r2SCAN meta-GGA run on Cu3TaTeSe3 in R3m finished: mean electron effective mass = 1.10 m_e
r2SCAN+rVV10 run on C₁₂H₁₀Br₂Se₂ in P2₁ finished: mean electron effective mass = 1.50 m_e
r2SCAN meta-GGA run on BiEuO₆Sr₂ in R3̄ finished: mean electron effective mass = 4.60 m_e
r2SCAN+rVV10 run on Tl6AtBr5 in C2/m finished: mean electron effective mass = 0.32 m_e
r2SCAN+rVV10 run on K2NaIrBr6 in R-3 finished: mean electron effective mass = 1.10 m_e
r2SCAN+rVV10 run on PtHBr in Ama2 finished: mean electron effective mass = 1.00 m_e
r2SCAN+rVV10 run on Ag3InHfTe4 in P-43m finished: mean electron effective mass = 0.66 m_e
r2SCAN meta-GGA run on Ca₄O₉Ru₂ in P2₁/c finished: mean electron effective mass = 5.70 m_e
r2SCAN meta-GGA run on FNNa in P2₁/c finished: mean electron effective mass = 3.50 m_e
r2SCAN+rVV10 run on AgSb₂ in P2₁/c finished: mean electron effective mass = 0.19 m_e
r2SCAN+rVV10 run on C₁₁H₁₀O₂ in P1̄ finished: mean electron effective mass = 13.00 m_e
r2SCAN meta-GGA run on F₈RbScSn₂ in P1̄ finished: mean electron effective mass = 0.80 m_e
r2SCAN+rVV10 run on Na₄Sb₂Sr in R3̄m finished: mean electron effective mass = 0.14 m_e
r2SCAN meta-GGA run on Li₂SeO₄·H₂O in P2₁ finished: mean electron effective mass = 0.73 m_e
r2SCAN+rVV10 run on C₁₇H₁₇BrO₅ in P2₁ finished: mean electron effective mass = 7.00 m_e
r2SCAN+rVV10 run on AuRbSe in Pmma finished: mean electron effective mass = 0.33 m_e
r2SCAN+rVV10 run on AlH₈N₄Rb in P4/n finished: mean electron effective mass = 0.43 m_e
r2SCAN meta-GGA run on Mg₄MnS₅ in C2/m finished: mean electron effective mass = 3.70 m_e
r2SCAN+rVV10 run on MoSe₂Te₆W₃ in P6̄m2 finished: mean electron effective mass = 0.68 m_e
r2SCAN+rVV10 run on MnC6H2O4N2·2H2O in P-1 finished: mean electron effective mass = 2.10 m_e
r2SCAN meta-GGA run on FrRh₅S₈ in C2/m finished: mean electron effective mass = 1.60 m_e
r2SCAN+rVV10 run on C₁₂H₂₂Se₂Si₂ in P1̄ finished: mean electron effective mass = 8.00 m_e
r2SCAN+rVV10 run on GeK₂NpTe₄ in P2/m finished: mean electron effective mass = 10.00 m_e
r2SCAN+rVV10 run on C₁₀H₈CdN₂O₄S in P4̄2₁m finished: mean electron effective mass = 8.40 m_e